Calculated properties

Q: What does r2SCANh+SOC give for antiperovskite Ba3SnO [Pm-3m] (+1.5% biaxial strain in the (001) plane)?
A: The calculated minimum direct energy gap is 0.433 eV, the strain energy per atom is 4.369 meV atom⁻¹ and the mean in-plane stress σ_∥ (positive = tensile) is 1.304 GPa.